Simulation summary

1. monoclinic ZrO2, nitrogen–nitrogen complex (N_O–N_O), charge -1, spin 1/2, on the O site with 4 Zr at a mean 2.21 Å and the O site with 4 Zr at a mean 2.21 Å, about Ci symmetry, nucleus: Zr with 6 O at 2.07 to 2.27 Å and 1 N at 2.27 Å, 2.27 Å from the atom with the most spin, mean of 2 alike: HSE06 hybrid DFT (remark: this charge is never the stable one; the isotropic part is numerically unsure by about 3 MHz; the isotropic part lacks core polarization) ⁹¹Zr Fermi contact term A_iso -12.8 MHz